DFT results

r2SCAN+rVV10 predicts that Rb4Ca3Br10 (I4/mmm) has a G-modulus of 9.6 GPa, a Young modulus of 25.0 GPa, a negative ratio of transverse to axial strain of 0.30, a calculated density of 3.38 g/cm^3, a K of 20.7 GPa and a universal elastic anisotropy index of 2.1.